| formula | space group | system | theory | formation energy [eV per atom] |
|---|---|---|---|---|
| CaLaBi | I4/mmm, No. 139 | superlattice with a 1 + 1 repeat | PET-OMAD-S (machine-learned potential) | -0.72 |
| ordered Ba$_{1.5}$Sr$_{0.5}$Sb | Immm, No. 71 | - | optB88-vdW | -0.95 |
| TaVC$_{2}$ | P-6m2, No. 187 | - | GGA-PBE | -0.14 |
| LaPd$_{2}$Ga$_{2}$ | P4/nmm, No. 129 | - | optB88-vdW | -0.83 |